compound  symmetry  method  result
CoMn2Te4  C2/m  r2SCAN  avg. Bader charge (Co) 0.33 e; avg. Bader charge (Mn) 0.92 e; avg. Bader charge (Te) -0.54 e
TaAuTl$_{2}$S$_{4}$  Fddd, orthorhombic  r2SCAN+rVV10  avg. Bader charge (Tl) 0.66 e; avg. Bader charge (Au) 0.05 e; avg. Bader charge (Ta) 1.99 e; avg. Bader charge (S) -0.84 e
Ga$_{10}$Os$_{3}$Er$_{2}$  P4/mbm, tetragonal  r2SCAN  avg. Bader charge (Er) 1.56 e; avg. Bader charge (Os) -1.25 e; avg. Bader charge (Ga) 0.06 e
PdZnF$_{4}$  C2/c, monoclinic  r2SCAN  avg. Bader charge (Zn) 1.53 e; avg. Bader charge (Pd) 1.34 e; avg. Bader charge (F) -0.72 e
AgPd$_{7}$As$_{2}$  I4/mmm, tetragonal  r2SCAN  avg. Bader charge (Pd) -0.08 e; avg. Bader charge (Ag) 0.14 e; avg. Bader charge (As) 0.19 e
AuTiSc$_{2}$N  P4/mmm, tetragonal  r2SCAN  avg. Bader charge (Sc) 1.63 e; avg. Bader charge (Ti) 1.40 e; avg. Bader charge (Au) -2.65 e; avg. Bader charge (N) -2.00 e
V$_{3}$ScB$_{8}$  P6/mmm, hexagonal  r2SCAN  avg. Bader charge (Sc) 1.49 e; avg. Bader charge (V) 1.33 e; avg. Bader charge (B) -0.68 e
BiAu$_{2}$Mg$_{3}$  P4/mmm, tetragonal  r2SCAN  avg. Bader charge (Mg) 1.58 e; avg. Bader charge (Au) -1.89 e; avg. Bader charge (Bi) -0.96 e